When the gas-phase protolysis MoOF4 + HN(CH3)2 → MoO(N(CH3)2)F3 + HF is calculated with PBE0-D3(BJ)//ωB97X-D3(BJ) (remark: the same calculation in ωB97M-V missed its lab check on transition metals' reaction enthalpies), the ΔHr(T = 298 K) is -1.5 kJ mol⁻¹.
When the gas-phase protolysis Al(CH3)2Cl + HCl → Al(CH3)Cl2 + CH4 is calculated with ωB97M-V//ωB97X-D3(BJ), the ΔHr(T = 298 K) is -155.9 kJ mol⁻¹, the reaction Gibbs energy ΔrG at 100 °C and 1 bar is -151.1 kJ mol⁻¹, the reaction Gibbs energy ΔrG at 200 °C and 1 bar is -149.9 kJ mol⁻¹, the reaction Gibbs energy ΔrG at 300 °C and 1 bar is -148.6 kJ mol⁻¹ and the reaction Gibbs energy ΔrG at 400 °C and 1 bar is -147.1 kJ mol⁻¹.